formula & symmetry & system & method & remark & result & measured \\
\hline
petříčekite (CuSe$_2$) & - & (010) facet, film 9.3 angstroms in thickness & r2SCAN+rVV10 & - & density of states N(E) averaged over approximately E$_F$ ± 0.2 eV 0.514 states/eV per atom & - \\
tetragonal CdAs$_2$ & I4$_1$22 & - & PET-OMat-S+D3(BJ) (machine-learned potential) & - & atomic volume 25.0 A^3/atom & - \\
trigonal InGa$_2$AlSb$_4$ & P3m1 & - & PET-MAD-S 1.6+D3(BJ) (machine-learned potential) & without LO-TO splitting & highest optical phonon frequency at Γ 322 cm⁻¹ & - \\
TaNbN2 & Pmm2 & - & BLYP & doubtful: it includes the strain energy of another functional's geometry & ΔH$_f$ -1.27 eV per atom & - \\
trigonal Hg$_3$Zn$_3$TeS$_2$Se$_3$ & P31m & - & PET-OMAD-S+D3(BJ) (machine-learned potential) & - & ΔH$_f$ -0.36 eV per atom & - \\
trigonal BaSrHgAs$_2$ & P3m1 & - & SevenNet-l3i5 (machine-learned potential) & - & ΔH$_f$ -0.82 eV per atom & - \\
cubic ZnRh$_2$O$_4$ & Fd$\bar{3}$m & - & PBE & - & cell parameter a 8.610 angstrom & a = 8.52 Å (spinel) \\
bcc Fe & Im$\bar{3}$m & (111) facet, film 8.9 angstroms in thickness & PET-OMat-S (machine-learned potential) & - & surface formation energy 2.77 J/m2 & Fe (Im-3m): mean surface energy 2.1 J/m² (generally measured just below the melting point) \\
FeCl2 & R-3m & sheet, 2 layers & rev-vdW-DF2 & - & mean nearest-neighbour (NN) spacing 2.449 angstrom; thickness between the outermost atoms 8.726 angstrom; average layer spacing d$_{avg}$ 5.901 angstrom & - \\
tetragonal Ga$_3$SbS$_4$ & I4/mmm & (100) facet, film 13.5 angstroms in thickness & LDA & doubtful: it includes the strain energy of another functional's geometry & surface formation energy 0.32 J/m2 & - \\
zinc-blende GaN & F$\bar{4}$3m & (110) facet, film 4.8 angstroms in thickness & HSE06@PBE & - & electron affinity χ 4.17 eV & GaN (wurtzite, P63mc): electron affinity 4.2 eV \\
orthorhombic AgCu$_2$Sn & Pmn2$_1$ & (100) facet, film 8.9 angstroms in thickness & revPBE & - & work function φ 4.30 eV & - \\